DFT results

According to MS1, ordered HfSe$_{0.5}$S$_{0.5}$Te in C2/m, no. 12 (remark: doubtful: it includes the strain energy of another functional's geometry) has a mixing enthalpy with respect to P2/m HfSTe and P2/m HfSeTe of 1.394 meV/atom.

At the LDA level, ordered HfSe$_{0.75}$S$_{0.25}$Te in Cm, no. 8 (remark: doubtful: it includes the strain energy of another functional's geometry) shows a mixing enthalpy with respect to P2/m HfSTe and P2/m HfSeTe of 1.014 meV/atom.